Simulation summary

According to PW6B95-D3(BJ)//ωB97X-D3(BJ), the product complex of the vapor-phase ligand redistribution RhF$_{6}$ + In(CH$_{3}$)$_{3}$ → Rh(CH$_{3}$)F$_{5}$ + In(CH$_{3}$)$_{2}$F (S = 3/2) (remark: not checked against measurements) has a relative enthalpy at 298 K (vs. separated reactants) of -484.9 kJ mol⁻¹.

According to HSE06 on r2SCAN+rVV10 geometries, polar orthorhombic (Pca21) HfO$_{2}$ with Be on 3.12% of the cation sites and compensating vacancies on 1.56% of the O sites ((111) epitaxial film, biaxial strain of 0%, alloy modelled by one Hf$_{31}$BeO$_{63}$ SQS, spatially uniform switching by oxygen transit through the metal planes, via Pbcm) (remark: not checked against measurements) has an energy barrier for polarization reversal of 203.1 meV per formula unit.

According to ωB97M-V/C-PCM//B3LYP-D4, the GeH$_{3}$-SiH$_{3}$ + OH⁻ + N(CH$_{3}$)$_{4}$⁺ reaction (aqueous, Ge-Si cleavage, SiGe cluster model) (direct mechanism with no adduct intermediate, 3 additional explicit waters, preformed etchant complex at 1 mol/L) (remark: this method missed its lab check; ωB97M-V's barriers for Ge and SiGe are far above those from measured etch rates) has an overall free-energy barrier ΔG‡ (25 °C, largest climb from the reactants or any earlier minimum) of 100.8 kJ mol⁻¹ and a log10 of the per-bond transition state theory rate in s⁻¹ at 25 °C with 1 M preformed etchant complex of -4.9.

At the r2SCAN ΔSCF on r2SCAN+rVV10 geometries level, a Ta atom (in H7N3Ta; bonded to 3 N, and to 2 N of the surface) of the adsorbed product of the step N-H* + N-Ta(NH2)4* → (N)2Ta(NH2)3* + NH3 (earlier: TaCl5 binds at N-H and loses Cl as HCl, then NH3 replaces the grafted group's Cl with NH2, releasing HCl (four times)) on AlN(10-10), with one NH2 on each top Al and one H on each top N (coverage 1.08 per nm²) (remark: not checked against measurements; one NH2 had gained or lost an atom beforehand, which the equation doesn't show; the product may have lower forms; less sure for a transition metal in a compound) shows a Ta 4f7/2 BE shift from Ta with 5 bonded Cl neighbors in TaCl$_{5}$ vapor of -5.43 eV, an initial-state Ta 4f7/2 chemical shift referenced to Ta bonded to 5 Cl atoms in the free TaCl$_{5}$ molecule of -4.56 eV and a Ta 4f7/2 core-level shift minus its initial-state part, relative to Ta bonded to 5 Cl in gas-phase TaCl$_{5}$ of -0.87 eV.

According to DD-PBE0 on HSE06 geometries, the Y-vacancy pair ($\mathrm{Y_{Zr}}$–$\mathrm{Va_{O}}$) in ordered Hf$_{0.5}$Zr$_{0.5}$O$_{2}$ in Pc, no. 7 (polar orthorhombic phase, Hf and Zr in alternate (001) planes, charge +2, spin 1/2, on the O site with 1 Hf and 2 Zr at a mean 2.11 Å, about C1 symmetry, nucleus: Y with 7 O at 2.18 to 2.79 Å, part of the defect, 2.35 Å from the atom with the most spin) has a ∫(ρ↑ − ρ↓) dV over the atom's Voronoi cell of -0.001 electrons.

At the DFT (r2SCAN) level, cleavage on the (100) plane of BaSnO3 in Pm-3m (cubic perovskite structure) (remark: this method missed its lab check; may depend on the slab's thickness; leaves out plastic flow and lattice trapping) shows an ideal brittle (Griffith) fracture toughness under mode I loading of 0.80 MPa m^0.5.

At the ωB97M-V/C-PCM//B3LYP-D4 level, Ge-Ge bond cleavage in Ge(OH)$_{3}$-GeH$_{3}$ (a cluster model of germanium) by NH$_{2}$O⁻ in aqueous solution (3 additional explicit H₂O, etchant at 1 mol L⁻¹, associative reaction path) (remark: this method missed its lab check) shows a relative free energy of the product complex (PC) at 25 °C, with the sum of the isolated reactants set to zero of -33.2 kJ mol⁻¹.

At the rev-vdW-DF2 level, the band of the O-H stretch of hydrogen-bonded OH bonded to Si (one mode per cell) at the reacting site before the step O-Ru(C5H5)* + H2O → O-Ru(OH)* + CpH (earlier: RuCp2 binds at O-H and loses Cp as CpH) on hydroxylated (101) face of α-cristobalite SiO$_{2}$ with 4.9 OH nm⁻² present as single silanols (1.6 nm² supercell) (remark: such values missed their lab check in r2SCAN+rVV10) shows a harmonic frequency ω of 3371 cm⁻¹.

At the ωB97X-D3(BJ) level, the gas-phase ligand exchange SiH2I2 + SiH2I2 → SiHI3 + SiH3I shows a distance between the newly bonded Si and H atoms in the second product of 1.48 Å, a Mayer bond index for the Si-H bond formed in the second product of 0.95 and a Hirshfeld charge of the silicon atom in the second product of 0.28 e.

At the rev-vdW-DF2 level, the reaction HI* → H* + I* on Ru(0001) precovered with 1.9 (EtCp) per nm² (1.59 nm² surface supercell) (remark: this method missed its lab check on clean surfaces' barriers) shows a forward barrier E$_{a}$,fwd, referenced to the adsorbed reactant of 0.14 eV and a reverse barrier height, E$_{b}$,rev, from products at infinite separation on the surface of 2.50 eV.

At the G0W0@ωB97X-D3(BJ)//ωB97X-D3(BJ) level, gaseous TiF(OH) (name: fluoro(hydroxo)titanium) (remark: not checked against measurements) shows a negative of the energy of occupied level 7 relative to vacuum, counted from the highest, degenerate levels grouped of 30.1 eV and a negative of the energy of occupied level 8 relative to vacuum, counted from the highest, degenerate levels grouped of 34.6 eV.

According to HSE06 on r2SCAN geometries, an O atom (bonded to 3 In and 1 Zn; 3.49 Å from the defect) at an O vacancy with one H 4.6 Å away (charge -1; as H on metal; the missing O was bonded to 3 In and 1 Zn; the metals nearest to the vacant site are In at 1.7 Å, In at 2.3 Å, In at 2.5 Å, In at 2.5 Å and Zn at 3.5 Å) in non-crystalline In-Zn oxide of metal composition In:Zn = 1:1 (remark: such values missed their lab check; a learned potential made the glass; it may ionize in a larger cell; metals trap two of the electrons, and in HSE06 such forms are almost never as stable as charge +1) has a C_Q(¹⁷O) of -2.70 MHz.